DFT results

compound, space group, case, theory, remark, result
AlGaInBSb4(010) surface, Cm, 10.7 Å slab, DFT (PBE), -, mean NN distance 2.499 angstrom; height difference between the highest and lowest nuclei in the film 9.556 angstrom; min. internuclear distance 2.242 angstrom
NiCo2Mn(110) surface, Pmm2, 8.2 Å slab, DFT (PBE), -, mean NN distance 2.425 angstrom; height difference between the highest and lowest nuclei in the film 6.745 angstrom; min. internuclear distance 2.347 angstrom
Hf2N2S(11-20) surface, P6_3/mmc, 7.2 Å slab, DFT (PBE), -, mean NN distance 2.173 angstrom; height difference between the highest and lowest nuclei in the film 7.629 angstrom; min. internuclear distance 2.039 angstrom
HfMoN2, P-6m2, "(11-20) surface, 8.9 Å film", DFT (PBEsol), -, mean NN distance 2.096 angstrom; height difference between the highest and lowest nuclei in the film 7.544 angstrom; min. internuclear distance 2.028 angstrom
CrZrHfN3(110) surface, I4mm, 4.5 Å slab, DFT (PBE), -, mean NN distance 2.131 angstrom; height difference between the highest and lowest nuclei in the film 2.356 angstrom; min. internuclear distance 2.108 angstrom
Ta2ZrC3(10-10) surface, P-3m1, 8.3 Å slab, DFT (PBEsol), -, mean NN distance 2.086 angstrom; height difference between the highest and lowest nuclei in the film 7.033 angstrom; min. internuclear distance 1.992 angstrom
monoclinic AlGaO3(100) surface, -, 17.7 Å slab, DFT (PBE), -, mean NN distance 1.863 angstrom; height difference between the highest and lowest nuclei in the film 15.85 angstrom; min. internuclear distance 1.821 angstrom
NiGe, -, "(010) film, thickness ≈ 10 Å, Pd substituted for the outermost Ni", DFT (PBE), -, mean NN distance 2.406 angstrom; thickness between the outermost atoms 8.614 angstrom; substituent–host NN distance in the slab 2.405 angstrom
SiSSe, P3m1, "sheet, 3 layers thick", PBE+D3(BJ), -, mean NN distance 2.372 angstrom; thickness between the outermost atoms 14.54 angstrom; avg. interlayer spacing 5.887 angstrom
SiO2(100) surface, P2_1, 4.3 Å slab, r2SCAN meta-GGA, -, mean NN distance 1.623 angstrom; height difference between the highest and lowest nuclei in the film 2.235 angstrom; min. internuclear distance 1.604 angstrom
NbMoSe4, Pmma, "sheet, 3 layers", PBE+D3(BJ), -, mean NN distance 2.548 angstrom; thickness between the outermost atoms 16.04 angstrom; avg. interlayer spacing 6.300 angstrom
AlAu(010) surface, P2_1/m, 5.2 Å slab, DFT (PBE), -, mean NN distance 2.560 angstrom; height difference between the highest and lowest nuclei in the film 3.328 angstrom; min. internuclear distance 2.541 angstrom
NiPdGeSi(110) surface, Pmm2, 4.7 Å slab, DFT (PBE), -, mean NN distance 2.368 angstrom; height difference between the highest and lowest nuclei in the film 2.689 angstrom; min. internuclear distance 2.268 angstrom
ordered In0.6Ga0.4P0.4As0.6(11-20) surface, R3m, 8.2 Å slab, r2SCAN meta-GGA, -, mean NN distance 2.467 angstrom; height difference between the highest and lowest nuclei in the film 7.055 angstrom; min. internuclear distance 2.356 angstrom
MoTiN2(10-10) surface, P-3m1, 9.8 Å slab, DFT-LDA, -, mean NN distance 2.066 angstrom; height difference between the highest and lowest nuclei in the film 8.536 angstrom; min. internuclear distance 1.961 angstrom
Ru2TaTi(110) surface, P4/mmm, 8.7 Å slab, DFT (PBEsol), -, mean NN distance 2.607 angstrom; height difference between the highest and lowest nuclei in the film 6.703 angstrom; min. internuclear distance 2.534 angstrom
RuZrP(001) surface, Pnma, 14.6 Å slab, DFT (PBEsol), -, mean NN distance 2.475 angstrom; height difference between the highest and lowest nuclei in the film 13.34 angstrom; min. internuclear distance 2.321 angstrom
MoWTa(010) surface, Fmm2, 4.6 Å slab, DFT (PBE), -, mean NN distance 2.621 angstrom; height difference between the highest and lowest nuclei in the film 2.337 angstrom; min. internuclear distance 2.550 angstrom
Cd2SSe, P4/mmm, "(110) surface, 8.3 Å film", DFT (PBEsol), -, mean NN distance 2.690 angstrom; height difference between the highest and lowest nuclei in the film 5.794 angstrom; min. internuclear distance 2.586 angstrom
Mn2CsP2(101) surface, I4/mmm, 3.6 Å slab, DFT (PBEsol), -, mean NN distance 2.455 angstrom; height difference between the highest and lowest nuclei in the film 2.400 angstrom; min. internuclear distance 2.202 angstrom
Bi6Te6Se2S, -, sheet, DFT (PBE), -, mean NN distance 3.065 angstrom; thickness between the outermost atoms 7.218 angstrom; lattice parameter along the a axis 7.478 angstrom; mean bond length at the Se site for 6-fold coordination 3.109 angstrom; mean bond length at the S site for 6-fold coordination 3.068 angstrom
TiNi2AuZn2, P4mm, "(110) surface, 6.3 Å film", DFT (PBE), -, mean NN distance 2.510 angstrom; height difference between the highest and lowest nuclei in the film 4.412 angstrom; min. internuclear distance 2.390 angstrom
ScAlO3, P3m1, "sheet, 2 layers thick", PBE+D3(BJ), -, mean NN distance 1.853 angstrom; thickness between the outermost atoms 11.38 angstrom; avg. interlayer spacing 6.952 angstrom
CrTiSi2(100) surface, Imm2, 4.4 Å slab, DFT (PBEsol), doubtful, mean NN distance 2.375 angstrom; height difference between the highest and lowest nuclei in the film 3.175 angstrom; min. internuclear distance 2.031 angstrom
rock-salt PbTe, Fm-3m, "(001) surface, 9.7 Å film", DFT (PBEsol), -, mean NN distance 3.128 angstrom; height difference between the highest and lowest nuclei in the film 6.362 angstrom; min. internuclear distance 3.075 angstrom
GaTiSb(100) surface, Fdd2, 4.0 Å slab, DFT (PBE), -, mean NN distance 2.635 angstrom; height difference between the highest and lowest nuclei in the film 3.375 angstrom; min. internuclear distance 2.513 angstrom
NiCo(11-20) surface, R-3m, 6.1 Å slab, DFT (PBEsol), -, mean NN distance 2.358 angstrom; height difference between the highest and lowest nuclei in the film 4.720 angstrom; min. internuclear distance 2.332 angstrom
wurtzite GaSb(10-10) surface, P6_3mc, 7.5 Å slab, DFT (PBEsol), -, mean NN distance 2.610 angstrom; height difference between the highest and lowest nuclei in the film 5.582 angstrom; min. internuclear distance 2.577 angstrom
SnCdNa2S4(001) surface, I-42m, 16.4 Å slab, DFT (PBEsol), -, mean NN distance 2.567 angstrom; height difference between the highest and lowest nuclei in the film 15.98 angstrom; min. internuclear distance 2.395 angstrom
orthorhombic PtSi(010) surface, -, 3.6 Å slab, DFT (PBE), -, mean NN distance 2.441 angstrom; height difference between the highest and lowest nuclei in the film 2.624 angstrom; min. internuclear distance 2.441 angstrom
PdPtFe2(110) surface, Pmmm, 4.3 Å slab, DFT (PBEsol), -, mean NN distance 2.504 angstrom; height difference between the highest and lowest nuclei in the film 2.281 angstrom; min. internuclear distance 2.459 angstrom
V3GeN(110) surface, Cmcm, 11.5 Å slab, r2SCAN meta-GGA, -, mean NN distance 2.047 angstrom; height difference between the highest and lowest nuclei in the film 10.59 angstrom; min. internuclear distance 1.840 angstrom